DFT results

crystal & symmetry & case & functional & remark & result \\
\hline
TiZrGe & I4/mmm, no. 139 & lattice parameters set to TiVGe values & HSE12+SOC & - & calculated band gap 0.00 eV \\
IrPt3Rh4 & R-3m & at 3 GPa & HSE06 hybrid DFT & without LO-TO splitting & highest zone-center phonon 245 cm-1 \\
GaAl4As5 & Cm & - & GFN1-xTB (tight binding) & - & elastic Debye temperature 309.8 K \\
MgScTi & P4/nmm, no. 129 & lattice parameters set to MgScZr values & HISS & - & density of states within about 0.2 eV of the Fermi level 0.810 states/eV per atom \\
LiHg2AlSe4 & I-4 & +3% biaxial strain in the (110) plane & DFT (PBEsol) & without LO-TO splitting & highest zone-center phonon 347 cm-1 \\
PdSeO3 & P21/m, no. 11 & ε_biax = -0.8% in the (001) plane & DFT-LDA & - & energy relative to the unstrained cell 0.337 meV/atom; mean in-plane stress, positive in tension -0.300 GPa \\
HfZrS2Se2 & Cm, no. 8 & under uniaxial strain of +3% in the [010] direction, other dimensions fixed & PET-MAD-S 1.6+D3(BJ) (machine-learned potential) & without LO-TO splitting & highest zone-center phonon 295 cm-1 \\
ScMoSnN & P63mc, no. 186 & - & optB88-vdW & - & density of states within about 0.2 eV of the Fermi level 0.324 states/eV per atom \\
Co4HfZrGe4 & Cmmm, no. 65 & - & HSE06 hybrid DFT & - & density of states within about 0.4 eV of the Fermi level 0.335 states/eV per atom; shear modulus (Hill average) 99.76 GPa; Young's modulus (Hill average) 253.7 GPa; highest zone-centre vibration of the computed cell 349.6 cm⁻¹; energy of mixing from Co2ZrGe2 and Co2HfGe2 in the I4/mmm structure -0.064 meV/atom; Poisson's ratio (Hill average) 0.271 \\
ZrAuCu2 & Pmm2, no. 25 & - & HSE06 hybrid DFT & - & calculated band gap 0.00 eV \\
W2Nb2S4TeSe3 & Pm & - & r2SCAN+rVV10 & - & volume 20.8 Å³/atom \\
AuSnAs & P3m1, no. 156 & - & HSE06 hybrid DFT & - & density of states within about 0.2 eV of the Fermi level 0.418 states/eV per atom; mean Fermi velocity 10.15 10⁵ m/s \\
ZrAgInAl & Pmmm, no. 47 & - & WC & - & density of states within about 0.2 eV of the Fermi level 0.369 states/eV per atom; mean Fermi velocity 5.793 10⁵ m/s \\
Ni4GeSi & P4/mmm, no. 123 & - & HSE06 hybrid DFT & doubtful & density of states within about 0.2 eV of the Fermi level 0.239 states/eV per atom \\
ZrTaSi2Te2 & Imma, no. 74 & - & HSE06+D3(BJ) & - & bulk modulus 80 GPa \\
MnPt2 & Immm, no. 71 & - & TPSS & not the ground state; doubtful: it includes the strain energy of another functional's geometry & formation energy -0.27 eV/atom \\